Computed values

elementary step CHCNH* → CHCN* + H* on the Al/Cu-terminated η2-CuAl(001) surface, with cell axes ordered b < c < a by optB88-vdW//rev-vdW-DF2 (remark: not checked against measurements) → reaction energy (each species adsorbed separately) -0.50 eV
near-interface B–H complex (B on the Si site) in Si4O5N2/Si(001), 1.1 Å into the Si from interface 1 by TASK (remark: one site in one model; shallow levels aren't counted) → stable charge across the gap of Si 0.00 e
InN (P63mc) with O on 2.78% of the N sites (8.9×10²⁰ cm⁻³), periodic array of neutral dopants, at the undoped r2SCAN lattice, no spin-orbit coupling by TASK on r2SCAN geometries (remark: the same calculation in HSE06 missed its lab check) → optical effective mass along c (undoped host with as many electrons in rigid bands) 0.367 m_e, optical effective mass perpendicular to c (undoped host with as many electrons in rigid bands) 0.403 m_e
AlCl* on Al/Ru-terminated RuAl(110), 1.01 nm² cell by optB88-vdW//rev-vdW-DF2 (remark: not checked against measurements) → mean adsorption energy per adsorbate (negative if bound) (1.0 per nm²) -2.95 eV, mean adsorption energy per adsorbate (negative if bound) (7.9 per nm²) -3.36 eV, mean adsorption energy per adsorbate (negative if bound) (8.9 per nm²) -3.23 eV, mean adsorption energy per adsorbate (negative if bound) (9.9 per nm²) -3.10 eV, mean adsorption energy per adsorbate (negative if bound) (10.9 per nm²) -2.83 eV, mean adsorption energy per adsorbate (negative if bound) (11.8 per nm²) -2.59 eV
amorphous ZrO2 on amorphous Al2O3, Al atom (bonded to 1 H at 1.64 Å and 4 O at 1.82 to 1.92 Å; bonded to the added H; 2.5 Å into the amorphous Al2O3 from the interface) at interstitial H (charge -1; 3.1 Å into the amorphous Al2O3 from the interface) in a stack by r2SCAN ΔSCF on HSE06 geometries (remark: atoms' shifts narrowly missed their lab check; one small model of the interface; includes a wider rearrangement of the stack; the frozen core made Al's shifts 12% off in test molecules) → core-level Al 2p binding-energy shift (relative to the mean line inside the amorphous Al2O3 without the defect) -0.87 eV
Ag-for-Ti substitution at one site 2.2 Å below the TiN(100) surface by RPBE on rescaled rev-vdW-DF2 geometries (remark: the same calculation in rev-vdW-DF2 missed its lab check on pure metals; run without spin, though it may be magnetic) → substitution energy (Ag taken from solid Ag, Ti returned to solid Ti) 6.17 eV, segregation energy (from the like site 4.2 Å deep, negative if this site is favored) -0.36 eV
InGaZnO4 (R3m) containing 1.4×10²¹ cm⁻³ of Ta_Zn defects (11.1% of Zn sites), crystal with Ga and Zn in separate layers, periodic array of neutral dopants, at the undoped r2SCAN lattice, site symmetry m, no spin-orbit coupling by TASK on r2SCAN geometries (remark: not checked against measurements; another form is close in energy, and other methods may prefer it; one dopant per cell can't show mixed charge states) → number of free electrons per dopant 2
polar orthorhombic hafnium(IV) oxide (Pca21, orthorhombic), La substituting for Hf paired with Si substituting for Hf, charge 0, spin 1/2, about C1 symmetry, nucleus: Hf with 7 O at 2.06 to 2.20 Å, 2.14 Å from the atom with the most spin by HSE06 (remark: a lower, rearranged state exists; the electron may be partly the host's own; the isotropic part lacks core polarization) → isotropic ¹⁷⁷Hf hyperfine coupling a -14.0 MHz, axial ¹⁷⁷Hf hyperfine coupling b (A∥ = a + 2b) -0.55 MHz
amorphous SiO2 on amorphous InGaZnO4, O atom (bonded to 1 H at 1.00 Å, 1 Ga at 1.86 Å and 2 Zn at 2.13 to 2.28 Å; bonded to the added H; 6.8 Å into the amorphous InGaZnO4 from the interface) at W on Ga's site with added H (charge +4; 6.8 Å into the amorphous InGaZnO4 from the interface) in a stack by HSE06 ΔSCF (remark: atoms' shifts narrowly missed their lab check; one small model of the interface; includes a wider rearrangement of the stack; an unsure alignment) → core-level O 1s binding-energy shift (relative to the mean line inside the amorphous InGaZnO4 without the defect) 2.76 eV
the aqueous cleavage of the Nb-O bond of NbO(OH)2-ONbO(OH)2 (a cluster model of Nb2O5) by HF2⁻, 3 further explicit waters, etchant at 1 mol/L, a path on which the metal first binds the new group by LC-ωPBE-D3(BJ)/SMD//B3LYP-D4 (remark: this method missed its lab check; includes the metal's uptake of water; the metal may hold too few waters; forms with a further bridge, which can be much lower, were left out) → Gibbs energy of the reactant complex relative to the separated reactants (25 °C) -18.9 kJ/mol, Gibbs energy of the second transition state relative to the separated reactants (Nb-F forms, 25 °C) -40.5 kJ/mol, Gibbs energy of the second intermediate relative to the separated reactants (with the bond whole and a new group other than water on the metal, 25 °C) -97.0 kJ/mol, Gibbs energy of the product complex relative to the separated reactants (25 °C) -76.1 kJ/mol
OH/Ir(111) with 1.2 EtCp nm⁻² preadsorbed, 1.61 nm² cell by rev-vdW-DF2 (remark: this method missed its lab check on clean surfaces) → formation energy (against H2O(g) and H2(g)) 0.14 eV
ferroelectric Pca2_1 Hf0.5Zr0.5O2(001) film sandwiched between Ti-terminated TiN(111) electrodes under short-circuit conditions, 8 cation planes thick, ordered alloy, rock-salt TiN strained to fit the film, single domain, polarization counted from cubic fluorite, with Ge in place of all the outermost cations at its top interface, polarized toward the top interface by LDA on r2SCAN+rVV10 geometries (remark: the same calculation in HSE06 missed its lab check; an interface reacted) → electron barrier (interface that the polarization points away from) 0.82 eV, electron barrier (interface that the polarization points toward) 1.53 eV, hole barrier (interface that the polarization points away from) 3.21 eV, hole barrier (interface that the polarization points toward) 2.50 eV